zinc-blende gallium antimonide, -1.6% uniaxial strain along [001] by GW (G₀W₀@PBE) → theoretical band-gap energy 0.92 eV [experiment: unstrained GaSb (ZnS type, F-43m): band gap 0.7 eV (298 K)]
monoclinic NbW3S7Se (space group Pm), -1% uniaxial strain along [100] by PBE+D3(BJ) → theoretical band-gap energy 0.00 eV
IrSi (space group P213) by r²SCAN → theoretical band-gap energy 0.00 eV
orthorhombic HfSi2O6 (space group C222) by HSE06@PBE → theoretical band-gap energy 6.63 eV
orthorhombic W2MoO9 (space group Cmmm) by GGA-PBEsol → theoretical band-gap energy 0.24 eV
PbSrNb2O6 (space group P4/mmm) by PBE+rVV10L → theoretical band-gap energy 0.00 eV
tetragonal Fe6PtPd (space group P4/mmm) by GGA-PBEsol → theoretical band-gap energy 0.00 eV
orthorhombic SnGeSi (space group Pmm2), +0.75% uniaxial strain along [001] by GGA-PBEsol → theoretical band-gap energy 0.00 eV
monoclinic CsH2PO4 (cesium dihydrogen phosphate) (space group P21), -1.6% biaxial strain in the (001) plane by HSE → theoretical band-gap energy 7.25 eV
tetragonal AsF4I (space group P4/nmm) by DFT-LDA (remark: doubtful: it relaxed to a cell whose proportions differ from the given one's by over 8%) → theoretical band-gap energy 0.00 eV
monoclinic ordered Zn0.5Hg0.5Se0.25Te0.75 (space group Pm) by GGA-PBEsol → theoretical band-gap energy 0.00 eV
orthorhombic Al2NP (space group Pmn21) by HSE03 → theoretical band-gap energy 0.80 eV
K3MoI6 (space group Fm-3m), on the lattice of K3MoBr6 by HSE06@PBE → theoretical band-gap energy 2.46 eV
TaNb2N3 (space group P21/m), +2% uniaxial strain along [001] by r²SCAN → theoretical band-gap energy 0.00 eV
InGa3Se2S2 (space group P3m1), +1.2% biaxial strain in the (10-10) plane by PBE+D3(BJ) → theoretical band-gap energy 0.74 eV
orthorhombic ordered Sn0.125Si0.375Ge0.5 (space group Amm2) by PW91 → theoretical band-gap energy 0.00 eV